Calculated properties

With HSE06, we obtain for the (10-10) facet of Rb2LiCrI6 (rubidium lithium chromium iodide) (P-3m1, #164) (20.5 Å thin film) a surface energy of 0.06 J/m2.
With HLE17, we obtain for a neutral Ca interstitial in CaFeO6Te (P312, #149) (27-atom simulation cell) a net spin moment of the cell of 4 μB and a largest spin moment on one atom of 1.483 μB.
With LDA, we obtain for a N dopant on an O site (site 3 of 6) in BaV3O8 (barium vanadium oxide) (P21/m, #11) (on 1 of 32 sublattice sites) (remark: doubtful: it includes the strain energy of another functional's geometry) a substitution energy of 2.89 eV.
With PBEsol, we obtain for the (0001) facet of Cs2CeCl6 (cesium cerium chloride) (P-3m1, #164) (12.0 Å thin film) an electron affinity of 5.14 eV.
With MACE-MPA-0 (machine-learned potential), we obtain for La2Zr3Zn2 (R3m) a shear modulus (Hill average) of 21.97 GPa, a Young's modulus (Hill average) of 58.24 GPa, an elastic constant C11 of 100.3 GPa, an elastic constant C12 of 51.45 GPa, an elastic constant C13 of 29.35 GPa and an elastic constant C33 of 86.52 GPa.
Calculations on Ba3SiS5 (P-43m) with r²SCAN yield a median energy of the optical transitions of 6.792 eV.
With PBEsol, we obtain for the (10-10) surface of Sr2CaAg3 (P-3m1) (13.9 Å film) a density of states within about 0.2 eV of the Fermi level of 0.796 states/eV per atom.
With BLYP, we obtain for a Si dopant on a C site in γ-CMo (on 1 of 18 sublattice sites) (remark: doubtful: it includes the strain energy of another functional's geometry) a substitution energy of 2.67 eV.
Calculations on a neutral O interstitial in Ta2V3W (R-3m) (24-atom cell) with LDA+U (remark: doubtful: the average over energy may be far from the value at the Fermi level itself, and can even change the other way) yield a density of states within about 0.4 eV of the Fermi level of 0.665 states/eV per atom.
With HISS+SOC, we obtain for an AlIn4N3P2(11-20) slab (R3m, #160) (5.5 Å thin film) a theoretical band gap of 1.63 eV.
Calculations on Cu3AgCd2I8 (copper silver cadmium iodide) (C2, #5) with PET-OMat-S (machine-learned potential) yield a bulk modulus of 15 GPa.
Calculations on a C4Si3W(010) slab (Cm, #8) (6.2 Å thin film) with r²SCAN yield an electron affinity of 4.52 eV.